DFT results

DFT (PBEsol) predicts that monoclinic Sr$_2$Hg$_4$In$_2$BiSb [Cm, no. 8] has an E$_f$ of -0.40 eV atom⁻¹.
MACE-MPA-0 (machine-learned potential) predicts that the (100) surface of tetragonal LaCo$_2$SiP [I4mm, no. 107] (t$_{film}$ = 3.9 Å) has an E$_{surf}$ of 1.53 J/m^2.
r2SCAN meta-GGA predicts that Pb substituting for Cu in Cu2CoSnS4 [I-42m] (1 in 8) (remark: doubtful) has a total magnetization of the cell of 0.003 μ_B and a largest on-site spin moment of 2.242 μ_B.
PBEsol+D3(BJ) predicts that the (110) surface of cubic Cs$_2$KInCl$_6$ [Fm$\bar{3}$m, no. 225] (t$_{film}$ = 15.4 Å) has a conduction band minimum below the vacuum level of 3.08 eV.
r2SCAN+SOC gives the (11$\bar{2}$0) surface of rhombohedral InAsF$_6$ [R$\bar{3}$, no. 148] (t$_{film}$ = 3.8 Å) an ionisation energy of 8.00 eV.
r2SCAN+D3(BJ)-ATM gives triclinic Na$_6$Ca$_3$Ge$_3$Se$_2$Br$_{16}$ [P1, no. 1] (middle impurity pair) a computed largest E$_g$ near the Fermi energy of 1.777 eV and a computed E$_{gap}$ (HOMO-LUMO) of 1.777 eV.
N12 predicts that full-Heusler MnCo$_2$Ge has an average DOS within approximately ±0.4 eV of the Fermi level of 0.411 states/eV per atom, a spin polarization P close to the Fermi level of 57.72 % and a largest on-site spin moment of 2.993 μ_B. When it is measured, the ordered moment is 3.6 μB (L21, for Mn).
DFT-LDA predicts that the (100) surface of monoclinic La$_4$CoCl$_5$ [C2/m, no. 12] (t$_{film}$ = 16.0 Å) has a conduction band minimum below the vacuum level of 2.80 eV.
r2SCAN meta-GGA gives Te-site P (4-fold site) in orthorhombic Sc$_4$N$_2$Te$_3$ [Pnma, no. 62] (1 out of 12) a computed largest E$_g$ near the Fermi energy of 1.221 eV and a computed E$_{gap}$ (HOMO-LUMO) of 0.000 eV.
DFT (PBEsol) predicts that the (110) surface of InGa2Al2N5 [I4mm] (4.3 Å film) has an ionisation energy of 4.41 eV.
DFT (PBEsol) predicts that a thin film exposing the (110) face of Hf$_2$ZnIn (t ≈ 8 Å, outermost In atoms replaced with Al) has a mean distance to the closest neighbouring atom of 2.834 Å, a thickness t measured between outermost atomic centres of 6.273 Å and a d$_{NN}$ between a substituted site and the rest of the film of 2.910 Å.
DFT (PBEsol) predicts that orthorhombic CuAlTiS$_4$ [Imma, no. 74] has an average DOS within approximately ±0.4 eV of the Fermi level of 0.210 states/eV per atom.
DFT (PBEsol) gives neutral As on the In site (site 5 of 6) in monoclinic In$_6$GaP$_4$As$_3$ [Cm, no. 8] (42-atom cell, chemical potentials of the pure elements) an energy of formation of 1.62 eV.
DFT (PBEsol) predicts that Ga substituting for Pt in CsHPtF6 [C2] (1 in 4) has a computed largest E$_g$ near the Fermi energy of 2.389 eV and a computed E$_{gap}$ (HOMO-LUMO) of 0.000 eV.
HSE06 hybrid DFT predicts that Sr-site Zr in tetragonal Ba$_4$SrCa$_3$ [P4/mmm, no. 123] (1 out of 4) has an energy of substitution of 2.39 eV.
r2SCAN meta-GGA gives the neutral N vacancy (site 2 of 3) in monoclinic Sc$_2$C$_3$N$_6$ [C2/m, no. 12] (33-atom cell, chemical potentials of the pure elements) an energy of formation of 2.98 eV.
HSE06 hybrid DFT gives monoclinic Pb$_4$SnS$_4$Se [Cm, no. 8] a minimum nearest-neighbour distance of 2.830 Å.
rVV10 gives monoclinic Nb$_2$WMo$_2$S$_{10}$ [Cm, no. 8] a mean atomic volume of 19.0 Å³/atom.
PBEsol+SOC predicts that the (001) surface of PuSb [Fm-3m] (15.3 Å film) has an average DOS within approximately ±0.2 eV of the Fermi level of 3.629 states/eV per atom, a largest on-site spin moment of 4.697 μ_B and a maximum absolute local orbital moment of 3.038 μ_B.
DFT-LDA predicts that cubic Zr$_4$As$_3$ [I$\bar{4}$3d, no. 220] has an average DOS within approximately ±0.4 eV of the Fermi level of 0.638 states/eV per atom.
DFT-LDA predicts that the (110) surface of tetragonal Sc$_2$NiAl [P4/mmm, no. 123] (t$_{film}$ = 6.8 Å) has a work function Φ of 4.01 eV.
HSE06 hybrid DFT gives a thin film exposing the (10$\bar{1}$0) face of Y$_4$PdZn$_2$Al (slab thickness ca. 7 Å, Miller indices {211} in the underlying cubic lattice, In substitution at the outermost Al positions) a computed band gap of 0.00 eV.
r2SCAN meta-GGA predicts that neutral vanadium on the Ga site in tetragonal VMnGa [I4mm, no. 107] (27 atoms per supercell) has an average DOS within approximately ±0.4 eV of the Fermi level of 0.676 states/eV per atom.
HSE06 hybrid DFT predicts that the (11-20) surface of Nb2CuCS2 [P3m1] (5.0 Å film) (remark: doubtful: it includes the strain energy of another functional's geometry) has an E$_{surf}$ of 1.27 J/m^2.